Sn3Ge20 in Pm-3n
functional: r2SCAN+rVV10
formation energy: 0.1 eV per atom

BaIr2O6 in P-31m, No. 162
functional: DFT (r2SCAN)
volume: 15 Å³ per atom

Zr21Si6C6N22 in P-3m1, No. 164, (0001) surface
functional: DFT (r2SCAN)
work function: 5.6 eV

Cs2La2AsS2 in R-3m, No. 166
functional: optB86b-vdW
formation energy: -1.6 eV per atom

MnP-type iron arsenide
functional: DFT (r2SCAN)
largest atomic moment: 2.02 μB
magnetisation: 0.00 T
size of the spin polarisation at Fermi level: 0.00 %
lead of parallel spins over the best other order: -148 meV per magnetic atom
experiment: ordered moment 0.5 μB (MnP type, for Fe, double-helical magnetic order)

TlGa(SO4)2F2 in P21/c, No. 14
functional: r2SCAN+rVV10
formation energy: -1.7 eV per atom

NaInGeSe4 in P1, No. 1
functional: r2SCAN+rVV10
shear modulus: 10 GPa
Young's modulus: 25 GPa

Ti2MnFe2Si in Cmcm
functional: DFT (r2SCAN)
density: 6.16 g/cm³
cohesive energy: 4.89 eV/atom
states at Fermi level: 0.514 per eV per atom

Sc3InO6 in Ibca, No. 73
functional: hybrid DFT (HSE06)
calculated least direct gap: 5.01 eV
density: 4.71 g/cm³

BaPbGaTaO6 in F-43m, No. 216, (110) surface
functional: DFT (r2SCAN)
surface energy: 1.0 J/m²

Cu4Zn in I4/mmm, (105) surface, slab: large
functional: RPBE
adsorption energy of H by RPBE: -0.09 eV
adsorption energy of Cl by RPBE: -0.79 eV
adsorption energy of H less that of Cl by RPBE: 0.70 eV

LiTlZn2S4 in I-42m, No. 121
functional: derived from HSE06, and from the study of doping limits (r2SCAN+rVV10, against HSE06's band edges)
span between the two doping limits: 0.73 eV

Ba2NdTaO6 in C2/m, No. 12, (111) surface
functional: the study of adsorption in HSE06+D4 (starting from r2SCAN's structures)
adsorption energy of OH by HSE06+D4: 0.56 eV

TlBaCaY(C2O4)4·8H2O in I-4, No. 82
functional: r2SCAN+rVV10
depth of the self-trapped hole's level: 2.65 eV
hole self-trapping energy: 1.13 eV

Ta3In2C2 in P-3m1, (0001) surface
functional: DFT (r2SCAN)
work function: 4.2 eV

delafossite CuCoO2 in R-3m
functional: r2SCAN+U
bulk modulus: 201 GPa

Cu2CdSiS4 in I-42m, element: S
functional: r2SCAN, initial state alone
mean initial-state estimate of the S 2p3/2 binding energy: 161.57 eV
range of the initial-state estimates of S 2p3/2 over the sites: 0.00 eV

Ni2InPb2Bi4 in Pmn21, No. 31
functional: DFT (r2SCAN)
density: 9.65 g/cm³
cohesive energy: 2.92 eV/atom
states at Fermi level: 0.52 per eV per atom

CsAg in Fm-3m, (100) surface
functional: r2SCAN+rVV10
semilocal electron affinity: 2.45 eV
semilocal ionisation energy: 3.52 eV

AsS3 in I213, No. 199
functional: r2SCAN+rVV10
electrons' least distance to the next band, among the states near their edge: 0.29 eV
electron mass in the lightest direction: 2.08 mₑ
electron mass in the heaviest direction: 2.08 mₑ
distance from the electrons' edge to the other spin's: 0.00 eV
electrons' distance to the next band at their edge: 0.44 eV
holes' least distance to the next band, among the states near their edge: 0.00 eV

LiBC (lithium borocarbide) in P63/mmc, No. 194, gap: HSE06, wavelength: 589, thickness: 500
functional: DFT (r2SCAN)
calculated Kane energy of the transition across the least direct gap: 7.71 eV

CaMgMo2O8 in C2/m, No. 12
functional: hybrid DFT (HSE06)
net magnetic moment: 0.0 μB per atom

Na7Fe9O18 in P-1
functional: r2SCAN+U+rVV10
largest atomic moment: 4.00 μB
lead of parallel spins over the best other order: -20 meV per magnetic atom

Ir16Be8Al8H in Fmm2, No. 42, non-spin-polarized
functional: DFT (r2SCAN)
formation energy: -0.8 eV per atom